Calculated properties

Calculations on ordered Ba0.5Ca0.5Se3 in Amm2, orthorhombic with PBEsol (remark: doubtful: the cell and its end members may not have kept one structure) yield a ΔH_mix relative to BaSe3 (Cmcm) and CaSe3 (Cmcm) of 24.53 meV/atom.